First-principles data

## 3R-stacked bilayer MoS$_2$ (AbA BcB), sites lettered from the bottom, anions in capitals, in an applied vertical field D/ε0, positive upward, atoms held fixed, steps are vacuum above minus below, without the applied field's own drop
HSE06 on r2SCAN+rVV10 geometries results
remark: not checked against measurements
electrostatic potential step Δφ at -2 V/nm: -2074.0 mV
electrostatic potential step Δφ at 0 V/nm: -49.7 mV
electrostatic potential step Δφ at 2 V/nm: 1974.3 mV

## parallel-stacked MoSe$_2$-on-WSe$_2$ heterobilayer in the AbA CaC configuration, sites lettered from the bottom, anions in capitals, strained to a common lattice, in an applied vertical field D/ε0, positive upward, atoms held fixed, steps are vacuum above minus below, without the applied field's own drop
HSE06 on r2SCAN+rVV10 geometries results
remark: not checked against measurements
electrostatic potential step Δφ at -2 V/nm: -2186.8 mV
electrostatic potential step Δφ at 0 V/nm: 17.6 mV
electrostatic potential step Δφ at 2 V/nm: 2221.8 mV

## antiparallel-stacked PtSe$_2$ bilayer in the AbC AcB configuration, sites lettered from the bottom, anions in capitals, in an applied vertical field D/ε0, positive upward, atoms held fixed, steps are vacuum above minus below, without the applied field's own drop
DFT-LDA results
remark: not checked against measurements
electrostatic potential step Δφ at -2 V/nm: -1868.3 mV
electrostatic potential step Δφ at -1 V/nm: -879.2 mV
electrostatic potential step Δφ at -0.4 V/nm: -285.8 mV
electrostatic potential step Δφ at 0 V/nm: 109.7 mV
electrostatic potential step Δφ at 0.4 V/nm: 505.2 mV
electrostatic potential step Δφ at 1 V/nm: 1098.5 mV

## MoSe$_2$ (3 ML, layer sequence AbA BcB AbA), sites lettered from the bottom, anions in capitals, in an applied vertical field D/ε0, positive upward, atoms held fixed, steps are vacuum above minus below, without the applied field's own drop
HSE06 on r2SCAN+rVV10 geometries results
remark: not checked against measurements
electrostatic potential step Δφ at -2 V/nm: -3318.5 mV
electrostatic potential step Δφ at 0 V/nm: 0.0 mV
electrostatic potential step Δφ at 2 V/nm: 3318.5 mV

## stack of two α-In$_2$Se$_3$-type In$_2$S$_3$ quintuple layers in the AcBbA BcCaB configuration with their tetrahedrally coordinated sides toward the van der Waals gap, sites lettered from the bottom, anions in capitals, in an applied vertical field D/ε0, positive upward, atoms held fixed, steps are vacuum above minus below, without the applied field's own drop
r2SCAN+rVV10 results
remark: not checked against measurements
electrostatic potential step Δφ at -2 V/nm: -3055.6 mV
electrostatic potential step Δφ at -1 V/nm: -1517.7 mV
electrostatic potential step Δφ at -0.4 V/nm: -595.3 mV
electrostatic potential step Δφ at 0 V/nm: 19.6 mV
electrostatic potential step Δφ at 0.4 V/nm: 635.2 mV
electrostatic potential step Δφ at 1 V/nm: 1557.1 mV

## antiparallel-stacked SnS$_2$ bilayer in the AbC AcB configuration, sites lettered from the bottom, anions in capitals, in an applied vertical field D/ε0, positive upward, atoms held fixed, steps are vacuum above minus below, without the applied field's own drop
rev-vdW-DF2 results
remark: not checked against measurements
electrostatic potential step Δφ at -2 V/nm: -1949.9 mV
electrostatic potential step Δφ at -1 V/nm: -965.3 mV
electrostatic potential step Δφ at -0.4 V/nm: -374.9 mV
electrostatic potential step Δφ at 0 V/nm: 18.7 mV
electrostatic potential step Δφ at 0.4 V/nm: 412.4 mV
electrostatic potential step Δφ at 1 V/nm: 1002.9 mV

## a 3-layer stack of WSe2 in AbA CaC AbA stacking, sites lettered from the bottom, anions in capitals, in an applied vertical field D/ε0, positive upward, atoms held fixed, steps are vacuum above minus below, without the applied field's own drop
rev-vdW-DF2 results
remark: not checked against measurements
electrostatic potential step Δφ at -2 V/nm: -3401.9 mV
electrostatic potential step Δφ at -1 V/nm: -1700.7 mV
electrostatic potential step Δφ at -0.4 V/nm: -680.4 mV
electrostatic potential step Δφ at 0 V/nm: 0.0 mV
electrostatic potential step Δφ at 0.4 V/nm: 680.5 mV
electrostatic potential step Δφ at 1 V/nm: 1700.7 mV

## α-In2Se3-type monolayer of Ga2S3 in its polar form, the polar form is taken with its fourfold metal below and sixfold above, in an applied vertical field D/ε0, positive upward, atoms held fixed, steps are vacuum above minus below, without the applied field's own drop
DFT-LDA results
remark: not checked against measurements
electrostatic potential step Δφ at -2 V/nm: -3010.6 mV
electrostatic potential step Δφ at -1 V/nm: -2263.0 mV
electrostatic potential step Δφ at -0.4 V/nm: -1814.4 mV
electrostatic potential step Δφ at 0 V/nm: -1515.0 mV
electrostatic potential step Δφ at 0.4 V/nm: -1215.6 mV
electrostatic potential step Δφ at 1 V/nm: -766.5 mV

## 3-layer stack of InSe in AbbA BccB AbbA stacking, sites lettered from the bottom, anions in capitals, in an applied vertical field D/ε0, positive upward, atoms held fixed, steps are vacuum above minus below, without the applied field's own drop
r2SCAN+rVV10 results
remark: not checked against measurements
electrostatic potential step Δφ at -2 V/nm: -4323.9 mV
electrostatic potential step Δφ at -1 V/nm: -2161.6 mV
electrostatic potential step Δφ at -0.4 V/nm: -864.8 mV
electrostatic potential step Δφ at 0 V/nm: 0.0 mV
electrostatic potential step Δφ at 0.4 V/nm: 864.8 mV
electrostatic potential step Δφ at 1 V/nm: 2161.6 mV

## 3R-stacked bilayer WS$_2$ (AbA BcB), sites lettered from the bottom, anions in capitals, in an applied vertical field D/ε0, positive upward, atoms held fixed, steps are vacuum above minus below, without the applied field's own drop
DFT-LDA results
remark: not checked against measurements
electrostatic potential step Δφ at -2 V/nm: -2145.4 mV
electrostatic potential step Δφ at -1 V/nm: -1112.8 mV
electrostatic potential step Δφ at -0.4 V/nm: -493.4 mV
electrostatic potential step Δφ at 0 V/nm: -80.3 mV
electrostatic potential step Δφ at 0.4 V/nm: 332.7 mV
electrostatic potential step Δφ at 1 V/nm: 952.1 mV

## 3-layer stack of BN in Ab Ca Ab stacking, sites lettered from the bottom, anions in capitals, in an applied vertical field D/ε0, positive upward, atoms held fixed, steps are vacuum above minus below, without the applied field's own drop
HSE06 on r2SCAN+rVV10 geometries results
remark: not checked against measurements
electrostatic potential step Δφ at -2 V/nm: -1210.5 mV
electrostatic potential step Δφ at 0 V/nm: 0.0 mV
electrostatic potential step Δφ at 2 V/nm: 1210.5 mV

## double-layer WSi$_2$N$_4$ with no interlayer rotation and AbBcBbA BcCaCcB stacking order, sites lettered from the bottom, anions in capitals, in an applied vertical field D/ε0, positive upward, atoms held fixed, steps are vacuum above minus below, without the applied field's own drop
r2SCAN+rVV10 results
remark: not checked against measurements
electrostatic potential step Δφ at -2 V/nm: -2928.8 mV
electrostatic potential step Δφ at -1 V/nm: -1397.5 mV
electrostatic potential step Δφ at -0.4 V/nm: -478.8 mV
electrostatic potential step Δφ at 0 V/nm: 133.7 mV
electrostatic potential step Δφ at 0.4 V/nm: 746.3 mV
electrostatic potential step Δφ at 1 V/nm: 1665.1 mV

## AbA BcB-stacked parallel heterobilayer of WS$_2$ atop MoS$_2$, sites lettered from the bottom, anions in capitals, strained to a common lattice, in an applied vertical field D/ε0, positive upward, atoms held fixed, steps are vacuum above minus below, without the applied field's own drop
r2SCAN+rVV10 results
remark: not checked against measurements
electrostatic potential step Δφ at -2 V/nm: -2062.4 mV
electrostatic potential step Δφ at -1 V/nm: -1042.2 mV
electrostatic potential step Δφ at -0.4 V/nm: -430.2 mV
electrostatic potential step Δφ at 0 V/nm: -22.2 mV
electrostatic potential step Δφ at 0.4 V/nm: 385.7 mV
electrostatic potential step Δφ at 1 V/nm: 998.1 mV

## a bilayer of MoSSe (Se-Mo-S from the bottom) on MoSSe (S-Mo-Se from the bottom) in AbA BcB stacking, sites lettered from the bottom, anions in capitals, in an applied vertical field D/ε0, positive upward, atoms held fixed, steps are vacuum above minus below, without the applied field's own drop
HSE06 on r2SCAN+rVV10 geometries results
remark: not checked against measurements
electrostatic potential step Δφ at -2 V/nm: -2150.6 mV
electrostatic potential step Δφ at 0 V/nm: -34.8 mV
electrostatic potential step Δφ at 2 V/nm: 2080.8 mV

## CuInP2S6-type monolayer of CuInP2Se6 in its polar form, the polar form is taken with its dipole pointing up, in an applied vertical field D/ε0, positive upward, atoms held fixed, steps are vacuum above minus below, without the applied field's own drop
r2SCAN+rVV10 results
remark: not checked against measurements
electrostatic potential step Δφ at -2 V/nm: -723.7 mV
electrostatic potential step Δφ at -1 V/nm: -174.8 mV
electrostatic potential step Δφ at -0.4 V/nm: 154.7 mV
electrostatic potential step Δφ at 0 V/nm: 374.1 mV
electrostatic potential step Δφ at 0.4 V/nm: 593.7 mV
electrostatic potential step Δφ at 1 V/nm: 923.0 mV

## bilayer α-In$_2$Se$_3$ with AbBcA BaCcB stacking (tetrahedral sides facing away from each other), sites lettered from the bottom, anions in capitals, in an applied vertical field D/ε0, positive upward, atoms held fixed, steps are vacuum above minus below, without the applied field's own drop
DFT-LDA results
remark: not checked against measurements
electrostatic potential step Δφ at -2 V/nm: -3396.6 mV
electrostatic potential step Δφ at -1 V/nm: -1677.6 mV
electrostatic potential step Δφ at -0.4 V/nm: -646.5 mV
electrostatic potential step Δφ at 0 V/nm: 40.9 mV
electrostatic potential step Δφ at 0.4 V/nm: 728.2 mV
electrostatic potential step Δφ at 1 V/nm: 1759.2 mV

## a 3-layer stack of H-MoTe2 in AbA BcB CaC stacking, sites lettered from the bottom, anions in capitals, in an applied vertical field D/ε0, positive upward, atoms held fixed, steps are vacuum above minus below, without the applied field's own drop
DFT-LDA results
remark: not checked against measurements
electrostatic potential step Δφ at -2 V/nm: -3937.6 mV
electrostatic potential step Δφ at -1 V/nm: -2038.1 mV
electrostatic potential step Δφ at -0.4 V/nm: -898.8 mV
electrostatic potential step Δφ at 0 V/nm: -139.2 mV
electrostatic potential step Δφ at 0.4 V/nm: 620.5 mV
electrostatic potential step Δφ at 1 V/nm: 1759.2 mV